Simulation summary

r2SCAN+U run on Tl3Cu2PdF9 in C2, no. 5 finished: net magnetic moment μ = 0.00 μB per atom
r2SCAN+rVV10 run on LaSbTe in Pnma, no. 62 finished: electron effective mass along the a axis = 0.37 mₑ, effective electron mass in the b direction = 0.62 mₑ, electron effective mass along [001] = 0.76 mₑ
r²SCAN run on Ba2PdAu in P21/m, no. 11 (remark: metallic, and in good metals electrons carry most of the heat) finished: B/G = 2.25, vl = 2.67 km/s, shear-wave speed cs = 1.41 km/s, mean sound speed = 1.57 km/s, Debye temperature = 147 K, κ_min = 0.30 W m-1 K-1
r2SCAN+rVV10 run on Ba2ZnScSe5 in Cmc21, no. 36 (remark: metallic, and in good metals electrons carry most of the heat) finished: B/G = 2.48, vl = 3.51 km/s, shear-wave speed cs = 1.80 km/s, mean sound speed = 2.01 km/s, Debye temperature = 198 K, κ_min = 0.43 W m-1 K-1
r²SCAN run on Zr5Mn4Fe in P4/mmm finished: imaginary part of the interband dielectric function at 0.5 eV = 63, imaginary part of the interband dielectric function at 0.75 eV = 43, imaginary part of the interband dielectric function at 1 eV = 26, imaginary part of the interband dielectric function at 1.25 eV = 17, imaginary part of the interband dielectric function at 1.5 eV = 16, imaginary part of the interband dielectric function at 2 eV = 12
r²SCAN run on La4Rh2Pd5 in P2/m, no. 10 (remark: metallic, and in good metals electrons carry most of the heat) finished: B/G = 4.24, vl = 3.77 km/s, shear-wave speed cs = 1.60 km/s, mean sound speed = 1.80 km/s, Debye temperature = 192 K, κ_min = 0.49 W m-1 K-1
r²SCAN run on V4MnRu5 in P4/mmm, no. 123 finished: net magnetic moment μ = 0.61 μB per atom
r²SCAN run on Zr3Ni3Bi4 in I-43d, no. 220 finished: B/G = 2.03, vl = 4.22 km/s, shear-wave speed cs = 2.30 km/s, mean sound speed = 2.56 km/s, Debye temperature = 280 K, κ_min = 0.66 W m-1 K-1
r²SCAN run on SrIrO3 in P-1, no. 2 finished: nearest-neighbour Ir–O distance = 1.98 Å, nearest-neighbour Sr–O distance = 2.45 Å
r²SCAN run on Cs3ZnH5 in I4/mcm, no. 140 finished: average volume per atom = 23.1 A^3/atom
r2SCAN+U run on Rb3UI2Br6 in C2/m, no. 12 finished: b-axis hole effective mass = 3.6 mₑ, valence-band hole effective mass at an angle of 3° to c = 8.6 mₑ, m* of holes at 3° from the normal to (100) = 30 mₑ
r2SCAN+rVV10 run on CsPa2S5 in Immm, no. 71 finished: DOS at EF with SOC = 0.70 per eV per atom
r²SCAN run on YbPdAuSi2 in I-4m2 finished: average Bader volume of Yb = 15.7 Å³, average Bader volume of Pd = 19.0 Å³, average Bader volume of Au = 22.0 Å³, average Bader volume of Si = 15.7 Å³
r²SCAN run on Zr2Mn3Ge in P63/mmc, no. 194 finished: unscreened plasma frequency = 1.44 eV, rms Fermi velocity ⟨v_F²⟩^(1/2) = 1.60 ×10⁵ m/s, electrical resistivity times electron MFP = 41.6 ×10⁻¹⁶ Ω m², lowest Drude plasma frequency = 1.33 eV, largest intraband plasma frequency = 1.64 eV, product of resistivity and electron mean free path along the most favourable axis = 32.3 ×10⁻¹⁶ Ω m²
r²SCAN run on Mg11Pd4Pt9 in Cmmm, no. 65 finished: density of states at the Fermi energy = 0.22 per eV per atom
r²SCAN run on Sc4Rh2In5 in P2/m, no. 10 finished: unscreened Drude ħω_p = 3.86 eV, minimum unscreened ħω_p over polarizations = 2.90 eV, lowest volume plasmon energy Ep = 12.38 eV, LSPR quality factor −ε′/ε″ (λ = 633 nm) = 0.32, solar absorptance αs (opaque) = 37 %, visible light transmittance of a 10 nm film = 29 %